First-principles data

r2SCAN run on ScMnAu4 (space group P4/mmm) finished: N(E_F) with SOC = 0.36 per eV per atom
r2SCAN run on Ca2AuGe (space group P4/mmm) finished: N(E_F) with SOC = 0.35 per eV per atom
r2SCAN run on Sr3Pt7Sn2 (space group R-3m) finished: N(E_F) with SOC = 0.35 per eV per atom
r2SCAN run on Ba3Ag4Sn4 (space group Immm) finished: N(E_F) with SOC = 0.47 per eV per atom
r2SCAN run on TaW2Cr (space group F-43m) finished: N(E_F) with SOC = 0.49 per eV per atom, cohesive energy including spin-orbit coupling = 6.50 eV per atom
r2SCAN run on Ba2AuGa3Ge4 (space group P-4m2) finished: N(E_F) with SOC = 0.33 per eV per atom
r2SCAN run on SrLaAu4 (space group Immm) finished: N(E_F) with SOC = 0.62 per eV per atom
r2SCAN run on TiTaWRu (space group P4mm) finished: N(E_F) with SOC = 0.54 per eV per atom, cohesive energy including spin-orbit coupling = 6.84 eV per atom
r2SCAN+rVV10 run on Sr2CaSnO (space group P4/mmm) finished: N(E_F) with SOC = 0.007 per eV per atom
r2SCAN run on Hf3Ru2Pt (space group P4/mmm) finished: N(E_F) with SOC = 0.58 per eV per atom, cohesive energy including spin-orbit coupling = 6.79 eV per atom
r2SCAN run on Ca4Cu5Sn3 (space group Cm) finished: N(E_F) with SOC = 0.29 per eV per atom
r2SCAN run on La2AuIn7 (space group P4mm) finished: N(E_F) with SOC = 0.27 per eV per atom
r2SCAN run on Pd5BiTe (space group P4/mmm) finished: N(E_F) with SOC = 0.61 per eV per atom
r2SCAN run on Ta5GeB2 (space group I4/mcm) finished: N(E_F) with SOC = 0.32 per eV per atom
r2SCAN run on CeHf3N4 (space group R-3m) finished: N(E_F) with SOC = 0.39 per eV per atom
r2SCAN run on NbWMoMn (space group F-43m) finished: N(E_F) with SOC = 0.27 per eV per atom
r2SCAN run on ordered Hf0.5Zr0.5Nb2 (space group F-43m) finished: N(E_F) with SOC = 1.83 per eV per atom, cohesive energy including spin-orbit coupling = 6.12 eV per atom
r2SCAN run on La2Cu3AuGe4 (space group P-4m2) finished: N(E_F) with SOC = 0.32 per eV per atom
r2SCAN run on Ca2HfRh5Si2 (space group P4/mbm) finished: N(E_F) with SOC = 0.27 per eV per atom, cohesive energy including spin-orbit coupling = 5.46 eV per atom
r2SCAN run on Y2Rh3Sn5 (space group Cmc21) finished: N(E_F) with SOC = 0.40 per eV per atom
r2SCAN+rVV10 run on Y8SnBi5 (space group I-4) finished: N(E_F) with SOC = 0.41 per eV per atom
r2SCAN+rVV10 run on TaSe2S (space group Cmcm) finished: N(E_F) with SOC = 0.37 per eV per atom
r2SCAN run on TiTa2AlC2 (space group P6_3/mmc) finished: N(E_F) with SOC = 0.22 per eV per atom, cohesive energy including spin-orbit coupling = 7.19 eV per atom
r2SCAN run on MgNiIrSn (space group I-4m2) finished: N(E_F) with SOC = 0.35 per eV per atom